* La3Zn2Si [P4/mmm]: SevenNet-l3i5 (machine-learned potential) arithmetic mean of the Voigt and Reuss shear moduli 18.42 GPa, aggregate Young's modulus Y (VRH) 49.52 GPa, C11 63.20 GPa, C12 46.92 GPa, C13 48.26 GPa, C33 63.64 GPa
* Hf-Ir compound HfIr<sub>7</sub> [Fm-3m, No. 225]: DFT (PBEsol) ΔH<sub>f</sub> -0.37 eV/atom
* BrCl<sub>3</sub>S<sub>2</sub>Sr<sub>4</sub> [Cm, No. 8]: DFT (PBEsol) (remark: doubtful) average electron effective mass 0.63 m_e
* Sr4SSe3 [P4/mmm]: DFT (PBEsol) minimum optical phonon frequency ω<sub>min</sub> at the Γ point (imaginary modes negative) 50.02 cm-1, mean clamped-ion dielectric constant 5.258, Tr(κ<sub>L</sub>)/3 at room temperature 8.834 W m⁻¹ K⁻¹, lattice contribution to the thermal conductivity normal to the c axis at room temperature 9.700 W m⁻¹ K⁻¹, c-axis lattice thermal conductivity at room temperature 7.102 W m⁻¹ K⁻¹, directionally averaged lattice thermal conductivity at room temperature without isotope scattering 9.105 W m⁻¹ K⁻¹
* Ru-Rh-Al compound Ru<sub>4</sub>RhAl<sub>5</sub> [P4/mmm, No. 123]: hybrid DFT (HSE06) (remark: doubtful: it includes the strain energy of another functional's geometry) ΔH<sub>f</sub> -0.95 eV/atom
* Ba<sub>2</sub>O<sub>6</sub>SeSr [Fm-3m, No. 225]: DFT (r2SCAN) density ρ 6.048 g cm⁻³, avg. NN distance r<sub>NN</sub> 2.103 angstrom, unit cell dimension a 8.387 angstrom, average nearest-neighbor distance at the 6-coordinate Sr site 2.380 angstrom
* BiOSe [I4/mmm, No. 139]: DFT (r2SCAN) cell volume per atom 20.7 Å³ per atom
* tungsten molybdenum telluride WMo<sub>3</sub>Te<sub>8</sub> [Imm2, No. 44]: rVV10 (remark: doubtful) average electron effective mass 0.53 m_e